DFT results

crystal; symmetry; case; functional; frequency at which the normalised accumulated lattice thermal conductivity reaches 50% [1/cm]; frequency at which the normalised accumulated lattice thermal conductivity reaches 90% [1/cm]
tetragonal NdOCl; P4/nmm; at a temperature of 600 K; DFT-r2SCAN; 85; 415
inverse spinel Fe2CuO4; Imma; at a temperature of 600 K; r2SCAN+U; 73; 204